Simulation summary

crystal; case; theory; remark; result
gaseous V(OEt)3; name: triethoxovanadium; ωB97M-V//ωB97X-D3(BJ); not checked against measurements; adiabatic electron affinity (AEA) 0.87 eV
gaseous Hf(OMe)3(OMe2); name: (dimethyl ether)trimethoxohafnium; ωB97M-V//ωB97X-D3(BJ); not checked against measurements; AEA (anion consists of loosely bound fragments) 0.14 eV
gaseous Sn(Me-amd)2; name: bis(N,N'-dimethylacetamidinato)tin; r2SCAN-D4//ωB97X-D3(BJ); "not checked against measurements; the ion is at best metastable; a dipole-bound anion wouldn't show in this basis"; adiabatic EA (anion rearranges during geometry optimization) -0.01 eV
gaseous NiF(iPr-amd); name: (N,N'-diisopropylacetamidinato)fluoronickel; B2GP-PLYP-D3(BJ)//ωB97X-D3(BJ); not checked against measurements; adiabatic electron affinity (AEA) 1.58 eV
gaseous HfCl4(NCMe); name: (acetonitrile)tetrachlorohafnium; B2GP-PLYP-D3(BJ)//ωB97X-D3(BJ); "not checked against measurements; the ion may have a lower form"; adiabatic EA (anion rearranges during geometry optimization) 1.22 eV
gaseous Sb(NEtMe)2; name: bis(ethylmethylamido)antimony; ωB97M-V//ωB97X-D3(BJ); not checked against measurements; adiabatic electron affinity (AEA) 1.14 eV
gaseous LaCpBr; name: bromo(cyclopentadienyl)lanthanum; ωB97M-V//ωB97X-D3(BJ); "not checked against measurements; spin-contaminated"; adiabatic electron affinity (AEA) 0.79 eV
gaseous Fe(iPr-amd)2; name: bis(N,N'-diisopropylacetamidinato)iron; PBE0-D3(BJ)//ωB97X-D3(BJ); "not checked against measurements; more diffuse functions might bind the anion more; the ion is at best metastable"; "adiabatic electron affinity (AEA) -0.34 eV; first VDE of the corresponding monoanion -0.02 eV"
gaseous Si(CH2SiMe3)F3; name: trifluoro(trimethylsilylmethyl)silane; CCSD(T)//ωB97X-D3(BJ); "the ion is at best metastable; a dipole-bound anion wouldn't show in this basis"; adiabatic electron affinity (AEA) -0.92 eV
gaseous Mo(iPrCp)2; name: bis(isopropylcyclopentadienyl)molybdenum; ωB97M-V//ωB97X-D3(BJ); -; adiabatic electron affinity (AEA) 0.51 eV
gaseous Cr(CO)3; name: tricarbonylchromium; r2SCAN-D4//ωB97X-D3(BJ); a ground state's spin is unsure; adiabatic electron affinity (AEA) 1.62 eV
gaseous AgO; name: silver monoxide; PBE0-D3(BJ)//ωB97X-D3(BJ); -; adiabatic electron affinity (AEA) 1.28 eV
gaseous Cr(CO)3(N2); name: tricarbonyl(dinitrogen)chromium; ωB97M-V//ωB97X-D3(BJ); not checked against measurements; adiabatic electron affinity (AEA) 1.34 eV
gaseous TiCl2(hmds); name: (bis(trimethylsilyl)amido)dichlorotitanium; ωB97M-V//ωB97X-D3(BJ); not checked against measurements; adiabatic electron affinity (AEA) 1.56 eV
gaseous BMe2(thf); name: dimethyl(tetrahydrofuran)boron; ωB97M-V//ωB97X-D3(BJ); "not checked against measurements; the ion is at best metastable"; AEA (anion consists of loosely bound fragments) -0.07 eV
gaseous W(CO)5(NCMe); name: (acetonitrile)pentacarbonyltungsten; B2GP-PLYP-D3(BJ)//ωB97X-D3(BJ); "not checked against measurements; the ion may have a lower form"; AEA (anion consists of loosely bound fragments) 0.90 eV
gaseous La(OAc)3; name: tris(acetato)lanthanum; B2GP-PLYP-D3(BJ)//ωB97X-D3(BJ); "not checked against measurements; the ion is at best metastable"; "adiabatic electron affinity (AEA) -0.09 eV; first VDE of the corresponding monoanion 0.62 eV"
gaseous TiCl4(PH3); name: tetrachloro(phosphine)titanium; ωB97M-V//ωB97X-D3(BJ); "not checked against measurements; unsure, as CCSD(T) disagrees"; "AEA (anion consists of loosely bound fragments) 3.12 eV; vertical photodetachment energy of the anion (loosely associated fragments) 3.63 eV"
gaseous Ni(PH3); name: (phosphine)nickel; PBE0-D3(BJ)//ωB97X-D3(BJ); "not checked against measurements; the double hybrid and the other functionals disagree"; AEA (anion consists of loosely bound fragments) 0.55 eV
gaseous ZrFCl; name: chlorofluorozirconium; r2SCAN-D4//ωB97X-D3(BJ); "not checked against measurements; a ground state's spin is unsure; this method's vertical and adiabatic electronic energies are in an impossible order, so at least one is poor"; adiabatic electron affinity (AEA) 0.96 eV
gaseous Fe(dmbd); name: (2,3-dimethylbutadiene)iron; CCSD(T)//ωB97X-D3(BJ); "not checked against measurements; a ground state's spin is unsure; the ion may have a lower form"; "adiabatic electron affinity (AEA) 0.64 eV; first VDE of the corresponding monoanion 1.01 eV"